Compound & Theory & Remark & Result \\
\hline
PbS(100) on a MgF2(100) substrate & r2SCAN+rVV10 with HSE06 band edges & - & valence offset (film less substrate) 6.92 eV; conduction offset (film less substrate) -2.27 eV \\
CaO(100) on a PtS(001) substrate, coincidence cell 2 & r2SCAN+rVV10 with HSE06 band edges & - & valence offset (film less substrate) -0.0451 eV; conduction offset (film less substrate) 3.70 eV \\
La2O2S(0001) on a RbHoSe2(0001) substrate, coincidence cell 2 & r2SCAN+rVV10 with HSE06 band edges & 4f levels left out & valence offset (film less substrate) -2.76 eV; conduction offset (film less substrate) -1.24 eV \\
TiO2(101) (I41/amd) on an InAs(110) substrate & r2SCAN+rVV10 with HSE06 band edges & - & valence offset (film less substrate) -3.04 eV; conduction offset (film less substrate) 0.259 eV \\
Ca4Bi2O(001) on a cubic GaN(110) substrate & r2SCAN+rVV10 with HSE06 band edges & - & valence offset (film less substrate) 2.69 eV; conduction offset (film less substrate) 0.607 eV \\
Ho2O2Se(0001) on a MoSe2(0001) substrate, coincidence cell 2 & r2SCAN+rVV10 with HSE06 band edges & 4f levels left out & valence offset (film less substrate) 0.584 eV; conduction offset (film less substrate) 2.15 eV \\
GdInO3(10-10) on a LaP(100) substrate & r2SCAN+rVV10 with HSE06 band edges & 4f levels left out & valence offset (film less substrate) -3.04 eV; conduction offset (film less substrate) 0.431 eV \\
RbErO2(10-14) on a rhombohedral GeTe(11-20) substrate, coincidence cell 2 & r2SCAN+rVV10 with HSE06 band edges & 4f levels left out & valence offset (film less substrate) -2.25 eV \\
ZnTe(110) on a rhombohedral CuAlO2(01-12) substrate & r2SCAN+rVV10 with HSE06 band edges & - & valence offset (film less substrate) 0.986 eV; conduction offset (film less substrate) -0.477 eV \\
P-3m1 SnS2(0001) on P-3m1 SrMg2N2(0001) & r2SCAN+rVV10 with HSE06 band edges & - & valence offset (film less substrate) -1.63 eV; conduction offset (film less substrate) -2.30 eV \\
ε-GaSe(0001) on a Na2Se(110) substrate, coincidence cell 2 & r2SCAN+rVV10 with HSE06 band edges & - & valence offset (film less substrate) 0.0369 eV; conduction offset (film less substrate) -1.13 eV \\
I41/a SrWO4(001) on Pca21 Bi2MoO6(100) & r2SCAN+rVV10 with HSE06 band edges & - & valence offset (film less substrate) -0.710 eV; conduction offset (film less substrate) 2.19 eV \\